Calculated properties

Calculations on a neutral N interstitial in Hf3B2Bi (space group P63/mmc) (36-atom cell, from the pure elements) with TM (remark: doubtful: it includes the strain energy of another functional's geometry) yield a formation energy E_f of -1.03 eV.
Calculations on a neutral tellurium-on-antimony antisite (site 2 of 4) in Sb6STe8 (space group Cm, #8) (30-atom host supercell, chemical potentials taken from the elemental phases) with PET-OMAD-S+D3(BJ) (machine-learned potential) yield a formation energy E_f of 0.50 eV.
Calculations on a neutral palladium monovacancy in BaSrPd2Zn2 (space group P-3m1, #164) (24-atom host supercell, chemical potentials taken from the elemental phases) with r2SCAN yield a formation energy E_f of 1.56 eV.
With MS-B86bl, we obtain for a neutral silver monovacancy (site 2 of 4) in Pt3Ag2 (space group P1, #1) (supercell size: 30 atoms, chemical potential limit: Pt-rich) (remark: doubtful: it includes the strain energy of another functional's geometry) a formation energy E_f of 1.30 eV.
Calculations on a neutral sulfur monovacancy (next to 1 Hg and 3 Zn) in HgZn2S2Se (space group R3m, #160) (24-atom host supercell, chemical potentials taken from the elemental phases) with vdW-DF-C09 (remark: doubtful: it includes the strain energy of another functional's geometry) yield a formation energy E_f of 2.88 eV.
Calculations on a neutral germanium monovacancy in Ti3Nb2Ge3 (space group P63/mcm, #193) (32-atom host supercell, chemical potentials taken from the elemental phases) with PBEsol yield a formation energy E_f of 3.90 eV.
With HSE06, we obtain for a neutral La vacancy in LaNi3Zn2 (space group P6/mmm) (36-atom cell, from the pure elements) (remark: doubtful: it includes the strain energy of another functional's geometry) a formation energy E_f of 1.13 eV.
With HSE06, we obtain for a neutral V vacancy in VMo5Ge2 (space group P-4m2) (32-atom cell, from the pure elements) (remark: doubtful: it includes the strain energy of another functional's geometry) a formation energy E_f of 2.97 eV.